Simulation summary

When S-doped Σ11 (332)[11̄0] symmetric tilt grain boundary in fcc Cu (substituting on the most compressed Cu site, one solute atom per 1.20 nm²) is calculated with r2SCAN (remark: this method missed its lab check), the segregation energy from a substitutional site in bulk Cu (negative if bound) is 0.01 eV.

We ran PBEsol on Cl segregant at the N-terminated Cu(111)/WC-type TaN(0001) coincidence interface (one solute atom per 0.66 nm², matched at 4:3 surface cells, rotated by 30°, TaN strained by -0.6% and -0.6%) (remark: not checked against measurements; an idealized interface, with no sites tried inside the TaN) and found that its segregation energy from a substitutional site in bulk Cu (negative if bound) (most stable site) is -0.21 eV.

We ran RPBE on zirconium at the coincidence-lattice interface of copper (111) with the titanium-terminated (111) face of TiN (one solute atom per 0.66 nm², matched at 4:3 surface cells, rotated by 30°, TiN strained by -2.4% and -2.4%) (remark: not checked against measurements; an idealized interface, with no sites tried inside the TiN) and found that its segregation energy from a substitutional site in bulk Cu (negative if bound) (most stable site) is -0.22 eV.